DFT results

YScTl2Se4 (yttrium scandium thallium selenide) [P2/m, #10] by WC → average electron effective mass 0.76 m0
C36H22Br3N10 [P-1, #2] by r2SCAN+D3(BJ) → largest N–ligand distance in the first coordination shell 1.470 Å
Cs2F6NNa [Fm-3m, #225], at 6 GPa by rev-vdW-DF2 → average electron effective mass 1.51 m0
intermetallic Au3Cu7 [C2/m, #12], -1.2% uniaxial strain along [100] by DFT (r2SCAN) → mean density of states in a window of roughly ±0.2 eV centred on E_F 0.267 states/eV per atom, E(ε) − E(0) 0.818 meV per atom, σ (uniaxial, tension positive) -1.715 GPa
GeHgTe4Zn2 [C2/m, #12] by DFT (r2SCAN) → mean atomic volume 25 Å³/atom
AsCl5 [C2/m] by evGW0@r2SCAN → calculated VBM–CBM gap 3.4 eV
As4Te3 [R-3m] by HSE12s → mean density of states in a window of roughly ±0.2 eV centred on E_F 0.082 states/eV per atom
Hf3Ta2N5 (hafnium tantalum nitride) [C2/m, #12] by PET-OMAD-S (machine-learned potential) → bulk elastic modulus 261 GPa